Computed values

PBE0-D3(BJ)//ωB97X-D3(BJ) run on gas-phase proton-transfer reaction In(NH₂)Cl₂ + NH₃ → In(NH₂)₂Cl + HCl finished: reaction enthalpy at 298 K = 100.2 kJ/mol
ωB97M-V//ωB97X-D3(BJ) run on GeH₄ oxidative addition at Rh(Me-amd)(CO)₂ forming RhH(Me-amd)(GeH₃)(CO)₂ in the gas phase, Me-amd: N,N'-dimethylacetamidinate (remark: this method missed its lab check on transition metals' reaction enthalpies) finished: reaction enthalpy at 298 K = -17.3 kJ/mol, Gibbs energy of reaction at 100 °C and 1 bar = 34.9 kJ/mol, Gibbs energy of reaction at 200 °C and 1 bar = 49.6 kJ/mol, Gibbs energy of reaction at 300 °C and 1 bar = 64.2 kJ/mol, Gibbs energy of reaction at 400 °C and 1 bar = 78.7 kJ/mol